Simulation summary

DFT-r2SCAN run on Ca2Au3Zn5 [P-4m2] finished: minimum gold–zinc bond distance d_min = 2.53 Å, d_NN(Zn–Zn) = 2.55 Å, d_NN(Au–Au) = 2.77 Å, minimum calcium–gold bond distance d_min = 3.08 Å
DFT-r2SCAN run on Pd₉Cu₂Sn [P4/mmm] finished: minimum palladium–copper bond distance d_min = 2.69 Å, d_NN(Pd–Pd) = 2.70 Å, minimum palladium–tin bond distance d_min = 2.79 Å
DFT-r2SCAN run on CuAu₂Zn₆ [Immm] finished: minimum copper–zinc bond distance d_min = 2.50 Å, minimum gold–zinc bond distance d_min = 2.62 Å
DFT-r2SCAN run on Ti₄AlC₂As [P6̄m2] finished: minimum titanium–carbon bond distance d_min = 2.13 Å, minimum titanium–arsenic bond distance d_min = 2.63 Å, minimum titanium–aluminum bond distance d_min = 2.89 Å
r2SCAN+U+rVV10 run on Rb₃NaCr₂Br₉ [P3̄m1] finished: minimum chromium–bromine bond distance d_min = 2.52 Å, minimum sodium–bromine bond distance d_min = 2.80 Å, minimum rubidium–bromine bond distance d_min = 3.70 Å
DFT-r2SCAN run on CePtGe [Pmmn] finished: minimum platinum–germanium bond distance d_min = 2.57 Å, minimum cerium–platinum bond distance d_min = 2.97 Å, minimum cerium–germanium bond distance d_min = 3.07 Å
DFT-r2SCAN run on Y₁₁Ta₅O₂₈ [Pm] finished: minimum tantalum–oxygen bond distance d_min = 1.95 Å, minimum yttrium–oxygen bond distance d_min = 2.16 Å
DFT-r2SCAN run on ZnAl3 [R-3m] finished: minimum zinc–aluminum bond distance d_min = 2.77 Å, d_NN(Al–Al) = 2.81 Å
DFT-r2SCAN run on Ti₅Au₆Al [Immm] finished: minimum gold–aluminum bond distance d_min = 2.58 Å, minimum titanium–gold bond distance d_min = 2.74 Å
r2SCAN+rVV10 run on Ba₂ZnAs₂ [Cmc2₁] finished: minimum zinc–arsenic bond distance d_min = 2.48 Å, minimum barium–arsenic bond distance d_min = 3.26 Å
DFT-r2SCAN run on CoAg₂Zn₅ [I4/mmm] finished: minimum cobalt–zinc bond distance d_min = 2.57 Å, d_NN(Zn–Zn) = 2.57 Å, minimum silver–zinc bond distance d_min = 2.70 Å
r2SCAN+rVV10 run on Tl3Bi2Cl6F3 [P321] finished: minimum bismuth–fluorine bond distance d_min = 2.35 Å, minimum bismuth–chlorine bond distance d_min = 2.62 Å, minimum thallium–fluorine bond distance d_min = 2.97 Å, minimum thallium–chlorine bond distance d_min = 3.24 Å